Calculated properties

According to TASK, a Se vacancy with added O near the interface of amorphous Al2O3 on monolayer WSe2 (1.6 Å into the monolayer WSe2 from interface 1) (remark: one site in one model; shallow levels aren't counted) has a q (stable for all E_F in the 1L-WSe2 gap) of 0.00 e.